First-principles data

crystal & case & functional & remark & XPS chemical shift of Ta 4f7/2 from the substrate component [eV] \\
\hline
clean cubic TaN(100) in a distorted geometry & surface Ta atom (bonded to 5 N, and to O of the adsorbate; 0.3 Å below the adsorbate-free surface's top heavy atom; one of 2 alike) beside intact adsorbed MoO2Cl2, coverage = 0.65/nm2 & RPBE ΔSCF on r²SCAN+rVV10 geometries & its lab check passed, but had no case like this; the thin slab distorts; the surface is metastable, as it has a lower form; the slab is probably too thin, so it may be 0.4 eV off & 0.16 \\